Formula	Space group	System	Method	Remark	Result	observed
SnSiTe2	#8	-	r2SCAN+rVV10	-	cell volume per atom 28 Å3/atom	-
BaHg5	P6/mmm	(10-11) surface	r²SCAN	-	vacuum work function 3.5 eV	-
MnNiAg2O4	#10	-	r2SCAN+U	-	calculated smallest direct gap 0.57 eV	-
VTi2ScB8	#69	-	PBEsol	-	ρ(300 K) for 8 nm × 8 nm wire 33.9 μΩ cm	-
TaHfC	#156	-	r²SCAN	the magnetic order is undecided	net magnetization 0.1 Bohr magnetons per atom	-
Au	P4132	-	r²SCAN	-	ρ_calc 18.07 g/cm3; formation energy with respect to competing phases 65 meV per atom; atomization energy per atom 3.36 eV/atom; density of states at the Fermi energy 0.29 per eV per atom	Au (Fm-3m): cohesive energy = 368.2 kJ/mol, or 3.816 eV per atom (heat of sublimation); Au (fc cubic, Fm-3m): density = 19.3 g/cm³ (293 K)
ZnYGe(10-13)	#194	-	r²SCAN	-	surface energy 1.3 J m-2	-
HfPbO3	#87	-	r²SCAN	-	net magnetization 0.0 Bohr magnetons per atom	-
ScTe	#194	-	r2SCAN+rVV10	-	G 35 GPa; elastic modulus (E) 91 GPa	-
Te2SO7	Pmn21	window: 120 400	r2SCAN+D4	-	position of the strongest Raman peak between 120 and 400 cm⁻¹ 156 cm⁻¹; Raman efficiency of the most intense line between 120 and 400 cm⁻¹ 156.5 10⁻⁹ per cm and steradian; Raman efficiency summed over all non-longitudinal modes between 120 and 400 cm⁻¹ 644.9 10⁻⁹ per cm and steradian; fraction of the full spectrum's integrated Raman intensity due to the strongest line from 120 to 400 cm⁻¹ 7 %; ω_max(Γ) without LO-TO splitting 1181 cm⁻¹	-
Mo5N4	R-3m	-	r²SCAN	-	formation energy with respect to competing phases 22 meV per atom; density of states at the Fermi energy 0.44 per eV per atom	-
Ta2HfMg3Nd2La2Ba2O18	#14	-	r²SCAN	-	E_f -3.4 eV/atom	-
Re2NbB	#63	-	Meep, on r2SCAN	-	extinction ratio of the wire grid at 365 nm 45.2 dB; wire-grid polarizer transmittance at 365 nm 61 %	-
VPbTl2O4	#11	temperature: 300	Boltzmann equation in the hybrid HSE06	without scattering by spins	directionally averaged HSE06 κ_L at 300 K 0.88 W m-1 K-1; HSE06 Boltzmann-transport lattice thermal conductivity κ_l along the poorest-conducting direction at 300 K 0.45 W m-1 K-1; ratio of κ_L along the most conductive direction to that along the least conductive at 300 K (Boltzmann transport, HSE06) 2.84	-
MoRuGe	F-43m	(331) surface	r2SCAN+rVV10	-	surface energy 2.6 J m-2	-
MoWZnN4	#160	-	r²SCAN	-	net magnetization 0.0 Bohr magnetons per atom	-
In2Ge2O7	Fd-3m	(110) surface	r²SCAN	-	ionization energy 6.0 eV	-
Al2Si3C2	#74	-	r²SCAN	-	E_f 0.5 eV/atom	-
Ti10O13N3	#8	-	r2SCAN, for the best-conducting or the mean polarisation	-	lowest plasmon energy (best-conducting or mean polarization) 1.89 eV	-
SnB4S7	Pmn21	-	DD-RSH-CAM with spin-orbit coupling	-	calculated minimum direct energy gap less the fundamental gap with the dielectric-dependent range-separated hybrid DD-RSH-CAM 0.18 eV	-
NbNF2	#108	-	r²SCAN	-	cell volume per atom 17 Å3/atom	-
Mo2V2LiNaO12	#146	-	r2SCAN+rVV10	-	calculated E_gap 2.6 eV	-
Cd5Mg3Se16	#148	temperature: 300	Boltzmann equation in PET-MAD, on a structure that the potential relaxed and DFT didn't	-	average lattice thermal conductivity at 300 K from the Boltzmann transport equation with a machine-learned potential 1.39 W m-1 K-1; lattice thermal conductivity along the most conductive direction at 300 K from the Boltzmann transport equation with a machine-learned potential 1.39 W m-1 K-1; min. principal κ_L (300 K, BTE, MLIP) 1.38 W m-1 K-1; anisotropy factor κ_lat(max)/κ_lat(min) at T = 300 K from the BTE with MLIP force constants 1.01; mean phonon thermal conductivity κ_ph at 300 K for isotopically pure material (Boltzmann transport, machine-learned force field) 1.40 W m-1 K-1; average phonon linewidth-to-frequency ratio at 300 K from the Boltzmann transport equation with a machine-learned interatomic potential 2.93 %	-
Nb2ON2F	#139	-	r²SCAN	-	cell volume per atom 12 Å3/atom	-